First-principles data

[PET-OMAD-S (machine-learned potential)] Al2NP (#160): volume per atom = 15.0 Å^3/atom